DFT results

Pb4S3Se (Fmm2), neutral Pb interstitial, 32-atom cell, from the pure elements
functional: r2SCAN meta-GGA
remark: doubtful: it includes the strain energy of another functional's geometry
formation energy: 3.23 eV